Mo(110) with half a monolayer of O adsorbed at three-fold hollows in a (2×1) pattern, C atom (in C2H6N; bonded to 3 H and N; C-N 1.46 Å) of reacted Ta(NMe2)5 (split into C8H24N4Ta (on Mo and O) and C2H6N (on Mo)), coverage 0.89 × 10¹⁴ cm⁻² by r2SCAN+rVV10 (remark: other products may be lower) → shortest C–H bond length 1.09 Å, maximum C–H bond length 1.11 Å, height h above the top non-H atom of the adsorbate-free slab 1.4 Å